formula, symmetry, method, Drude plasma frequency [eV], square root of the mean-square Fermi velocity [×10⁵ m/s], electrical resistivity times electron MFP [×10⁻¹⁶ Ω m²], "ω_p,min [eV]", maximum plasma energy ħω_p [eV], resistivity–mean free path product along the best axis [×10⁻¹⁶ Ω m²]
InMgCa, P4/nmm, r2SCAN, 4.22, 6.06, 18.0, 1.91, 4.99, 13.2
MgCuBaTe₃, Cmcm, r2SCAN+rVV10, 2.07, 3.07, 36.7, 1.51, 2.59, 23.2
Sc5Pb3, P63/mcm, r2SCAN, 1.52, 1.94, 43.5, 1.47, 1.61, 36.6
ZnZrCa, I4/mmm, r2SCAN, 3.10, 3.65, 20.8, 1.38, 3.67, 15.0
Y2ZrCo, Pnma, r2SCAN, 2.03, 1.87, 24.1, 1.90, 2.26, 19.6
GdLaS₂, R-3m, r2SCAN, 4.66, 5.85, 14.6, 4.58, 4.82, 13.7
HfTi2Mn, Immm, r2SCAN, 3.78, 3.83, 14.1, 3.46, 4.11, 12.1
Pt₃Hf₃Mg₂, P6₃/mcm, r2SCAN, 3.32, 3.87, 17.9, 3.26, 3.44, 15.8